First-principles data

| Compound | Space group | Case | Method | Result | observed |
|---|---|---|---|---|---|
| TlSe-type InGaTe2 | I4/mcm | - | TM | average volume per atom 28.2 Å³ per atom | - |
| brookite (TiO2) | - | - | PBEsol | calculated direct band gap 2.294 eV | band gap 3.2 eV (brookite, direct) |
| Ni6AgAu | P4/mmm, tetragonal | FM state | r2SCAN | average volume per atom 12.3 Å³ per atom | - |
| SrCaFeN2 | C2/m | - | HSE06 | a-axis lattice constant 11.87 angstrom; lattice parameter b 4.946 angstrom; c lattice constant 7.693 angstrom; volumetric mass density 3.880 g/cm³; average distance from each atom to its closest neighbor 2.129 angstrom; lattice angle β of the conventional cell 126.7 deg | - |
| Fe4Co3 | I4/mmm, tetragonal | at p = 4 GPa | MEAM (force field) | average volume per atom 11.5 Å³ per atom | - |
| KAl6 | Pm-3m, cubic | - | LDA | mean density of states in a window of roughly ±0.2 eV centred on EF 0.594 states/eV per atom | - |
| Fe3Ir5CoNi | Pm | - | PBEsol+DMFT | long-time d-shell moment in the paramagnet (maximum over sites) 1.275 μ_B; largest instantaneous d-electron local moment 2.161 μ_B; quasiparticle mass renormalisation 2.010 | - |
| N2SeS2O2 | C2/c | - | rev-vdW-DF2 | average volume per atom 17.5 Å³ per atom | - |
| C10H8N2S | P-1, triclinic | - | LDA | effective mass of electrons 2.70 m_0 | - |
| Pb2Mg3S4Se | R3m, rhombohedral | - | r2SCAN | orientationally averaged effective hole mass (harmonic average) 2.276 m_0 | - |
| SrAuGe3 | I4mm, tetragonal | - | PET-OMAD-S (machine-learned potential) | frequency of the lowest Γ-point optical mode (negative values denote imaginary frequencies) 63.47 1/cm | - |
| Mg3BN3 | P4/mmm, tetragonal | +1.5% biaxial (100) strain at constant perpendicular cell length | evGW@r2SCAN | calculated Eg 2.06 eV | - |